Simulation summary

| compound | method | remark | result |
|---|---|---|---|
| CH₃CO/Co(0001) | rev-vdW-DF2 | - | nearest-neighbour C_ads–Co_surf distance 1.87 angstrom; nearest-neighbour O_ads–Co_surf distance 2.00 angstrom; C–H bond length in the adsorbate 1.10 angstrom; C–C bond length in the adsorbate 1.50 angstrom; C–O bond length in the adsorbate 1.32 angstrom |
| CH₃C(CH)OH on Al/Co-terminated CoAl(110) | rev-vdW-DF2 | - | nearest-neighbour C_ads–Co_surf distance 1.95 angstrom; nearest-neighbour C_ads–Al_surf distance 2.19 angstrom; nearest-neighbour O_ads–Al_surf distance 2.00 angstrom; max. C-H bond length (adsorbate) 1.12 angstrom; length of the longest C-C bond within the adsorbed species 1.50 angstrom; C–O bond length in the adsorbate 1.48 angstrom |
| CH₃NC on Co/Si-terminated CoSi(100) | rev-vdW-DF2 | - | nearest-neighbour C_ads–Co_surf distance 1.79 angstrom; max. C-N bond length (adsorbate) 1.41 angstrom; C–H bond length in the adsorbate 1.10 angstrom |
| atomic C adsorbate on the CoSi₂(111) surface with Si termination | rev-vdW-DF2 | the surface itself rearranges | nearest-neighbour C_ads–Co_surf distance 1.80 angstrom; nearest-neighbour C_ads–Si_surf distance 1.82 angstrom |